DFT results

Ti₂TaW₃ [Cmmm, No. 65] by DFT-HSE06 => elastic Debye temperature 284.8 K
La₄N₃ [Pm3̄m, No. 221] by DFT-PBEsol => bulk modulus 108 GPa
NaSiH [P2₁/m, No. 11] by AM05 => formation energy 0.0 eV/atom
CV₂ [P3̄m1, No. 164] by DFT-PBEsol => lowest optical phonon at the zone centre (negative if imaginary) 225.0 cm⁻¹
Pb₂Sn₂HgSe₅ [Cm, No. 8], on the lattice of Pb2Sn2HgS5 by DFT-r2SCAN => mean distance to the nearest neighbour 2.725 Å, mean distance from the Se site to its first shell of neighbours 2.932 Å
PbZnO2 [Pnma], at 8 GPa by vdW-DF => volume 14 Å³/atom
BaZnCu [P6̄m2, No. 187] by vdW-DF2 => formation energy -0.4 eV/atom
YCu4Ga2 [I4/mmm] by HSE03 => calculated band gap 0.0 eV
Al₃N₂As [P6₃mc, No. 186] by DFT-PBEsol => formation energy -0.8 eV/atom
PtCuGa [P6₃/mmc, No. 194] by DFT-PBEsol (remark: without LO-TO splitting) => highest zone-center phonon 245 cm-1
MgPbSe₂ [Pmn2₁, No. 31] by LAK => hole mass (harmonic mean over directions) 0.585 m_e
MgV₂O₆ [C2/m, No. 12], -2.4% biaxial strain in the (010) plane by DFT-PBEsol => energy relative to the unstrained cell 4.565 meV/atom, mean in-plane stress, positive in tension -2.268 GPa
CaZrBi₂ [R3̄m, No. 166] by DFT-PBEsol => formation energy -0.6 eV/atom
CuAgB₂S₂Se₂ [C2, No. 5], +1.6% biaxial strain in the (010) plane, other dimensions held by HISS => calculated smallest direct gap 3.268 eV
ZrTiTa2Si2 [P4mm] by DFT-r2SCAN => lowest optical phonon at the zone centre (negative if imaginary) 130.8 cm⁻¹
PbZnSn₂Se₄ [Pmmm, No. 47] by DFT-PBEsol => lowest optical phonon at the zone centre (negative if imaginary) -92.08 cm⁻¹
BeHF [I212121] by DFT (LDA) (remark: doubtful: it relaxed to a cell whose proportions differ from the given one's by over 8%) => volume 9 Å³/atom
MoPtNi₂ [I4̄m2, No. 119] by MACE-MPA-0 (machine-learned potential) => bulk modulus 272 GPa
AgAlSO₅ [C2/c, No. 15] by MACE-MPA-0 (machine-learned potential) (remark: without LO-TO splitting) => highest zone-center phonon 1049 cm-1
wurtzite ZnO [P63mc], -0.75% biaxial strain in the (10-10) plane by DFT-HSE06 => calculated smallest direct gap 2.515 eV [experimental value: unstrained ZnO (P63mc): band gap = 3.3 eV (298 K)]
RuPdNi2Ge2 [P4mm] by MACE-MPA-0 (machine-learned potential) => lowest optical phonon at the zone centre (negative if imaginary) 93.17 cm⁻¹
Y2FeZnC [P4/mmm] by PET-OMat-S (machine-learned potential) (remark: without LO-TO splitting) => highest zone-center phonon 719 cm-1
ordered GeSe₀.₅Te₀.₅ [R3m, No. 160] by DFT (LDA) => elastic constant C33 58.00 GPa, elastic constant C44 14.04 GPa, Poisson's ratio (Hill average) 0.315
TaPO₅ [P4/nmm, No. 129] by DFT-r2SCAN => lattice constant a 6.453 Å, lattice constant c 3.997 Å, density 5.825 g/cm³, mean distance to the nearest neighbour 1.609 Å, mean distance from P to its 4 nearest neighbours 1.527 Å